Simulation summary

The etch step (*Ge)2Ge(OH)2 + H2O(g) → (*Ge)Ge(OH)3 + *GeH (H2O breaking the Ge-Ge back bond; once the site has reacted with 1 H2O) on H-terminated Ge(100)-(2×1) (one H per dimer atom) (1.28 nm² cell) was studied in r2SCAN+rVV10 (remark: not checked against measurements), where its adsorption energy before reaction (negative if bound) equals -0.51 eV and its reaction energy (from the separated reactants to the product) equals 0.17 eV. Within RPBE//r2SCAN+rVV10, the etch step (*O)2SiF2 + HF(g) → (*O)SiF3 + *OH (HF breaking the Si-O back bond; once the site has reacted with 1 HF) on α-cristobalite SiO2(101) with 4.9 NH2 per nm² (1.63 nm² cell) (remark: not checked against measurements; the surface is metastable, as it has a lower form) is found to have an adsorption energy before reaction (negative if bound) of -0.30 eV, a reaction energy (from the separated reactants to the product) of 0.51 eV and a reaction energy (from the separated reactants to the product, at the best site found) of -0.27 eV.